DFT results

revPBE0 gives ZnCd5S2SeTe3 (Cm) (remark: doubtful: it includes the strain energy of another functional's geometry) an energy of mixing from Cd6S2SeTe3 and Zn6S2SeTe3 in the Cm structure of 7.235 meV/atom.